Simulation summary

SrCaGe₄ (space group Immm) / r2SCAN meta-GGA / elastic tensor component C11: 121 GPa / elastic tensor component C12: 37.8 GPa / elastic tensor component C13: 22.2 GPa / elastic tensor component C22: 84.7 GPa / elastic tensor component C23: 23.1 GPa / elastic tensor component C33: 75.8 GPa
TlPdIO₆ (space group P312) / r2SCAN meta-GGA / electron eff. mass (ab plane): 1.2 mₑ / electron effective mass along c: 2.7 mₑ
BaGaUO₅ (space group C2/c) / r²SCAN+U / ΔHf: -3.09 eV per atom
Cd3O2S (space group Cc) / r²SCAN shifted to the HSE06 gap / theoretical absorption edge offset above Eg: 0.04 eV / direct absorption edge (α = 10 μm⁻¹): 2.21 eV / α_dir(589 nm): 9.5 per μm / limiting efficiency of a 0.5-micrometre-thick solar cell based on the direct absorption spectrum: 31.7 %